Calculated properties

Sr3Ga2SnSi (Imm2), +2.25% shear strain between [001] and [100] by vdW-DF3-opt2 → near-Fermi-level density of states (DOS, window half-width ≈ 0.2 eV) 0.308 states/eV per atom, E(ε) − E(0) 1.227 meV per atom, shearing stress 0.620 GPa
D022 NbPd$_{3}$ (I4/mmm), -1.5% (110) biaxial strain by optB86b-vdW → near-Fermi-level density of states (DOS, window half-width ≈ 0.2 eV) 0.488 states/eV per atom, avg. Fermi velocity v$_{F}$ 4.485 10⁵ m/s, E(ε) − E(0) 8.679 meV per atom, ⟨σ$_{∥}$⟩ (tension positive) -6.067 GPa
Fe2CoZn (P4mm) by PBEsol+SOC → near-Fermi-level density of states (DOS, window half-width ≈ 0.2 eV) 0.837 states/eV per atom, maximum local spin moment 2.556 μB, max. abs. orbital moment on a single atom 0.075 μB
Co2AlGe (P4/mmm) by PBEsol+SOC → near-Fermi-level density of states (DOS, window half-width ≈ 0.2 eV) 0.406 states/eV per atom, maximum local spin moment 0.611 μB, max. abs. orbital moment on a single atom 0.021 μB